Crystal; System; Method; Remark; Ionization energy of the surface near the dopants [eV]; E_vac − E_VBM at the far surface [eV]; Electron affinity (EA) at the face closest to the dopants [eV]; Electron affinity (E_vac − EC), far face [eV]; Calculated energy gap (counting any surface states) [eV]
free-standing (001) slab of antipolar orthorhombic (Pbca) ZrO₂ with 6 cation layers; orientation indexed to a 10.1 × 5.3 × 5.1 Å cell, clean slab, 1 substitutional Al at Zr sites with 1 interstitial H in each 53 Å² lateral cell, dopants in cation layer 1 from the surface; r2SCAN+rVV10; "not checked against measurements; the k-mesh can miss a band edge"; 6.92; 6.91; 3.11; 3.11; 3.80